DFT results

Formula & Symmetry & System & Method & Remark & Result \\
\hline
ScInZr$_2$N$_4$ & No. 65 & - & r2SCAN+SOC & - & density of states within about 0.2 eV of the Fermi energy 0.234 states/eV per atom \\
Nb$_2$ZnC & No. 194 & - & HSE06 & - & density of states within about 0.2 eV of the Fermi energy 0.237 states/eV per atom \\
Zn2Si & Fm-3m & -2% biaxial strain in the (001) plane & HSE12s & - & density of states within about 0.2 eV of the Fermi energy 0.165 states/eV per atom; avg. Fermi velocity v$_F$ 9.960 10⁵ m/s; E$_{strain}$ 5.713 meV/atom; direction-averaged in-plane stress σ$_{ip}$ (positive for tension) -2.706 GPa \\
ZrTiSi$_2$ & No. 11 & - & HISS & - & density of states within about 0.2 eV of the Fermi energy 0.184 states/eV per atom \\
Cr$_4$N & No. 65 & - & PBEsol & - & density of states within about 0.2 eV of the Fermi energy 1.056 states/eV per atom \\
MoAgCu2 & Pmm2 & - & HSE06 & - & density of states within about 0.2 eV of the Fermi energy 0.503 states/eV per atom; avg. Fermi velocity v$_F$ 3.957 10⁵ m/s \\
Ba$_2$NiSeO$_6$ & No. 225 & - & GAM & not the ground state & density of states within about 0.2 eV of the Fermi energy 0.544 states/eV per atom; spin polarization near the Fermi level -99.23 %; highest spin magnetic moment among all atomic sites 1.436 μ_B \\
Sn$_2$TaS$_3$Te$_3$ & No. 156 & - & optB88-vdW & - & density of states within about 0.2 eV of the Fermi energy 0.617 states/eV per atom \\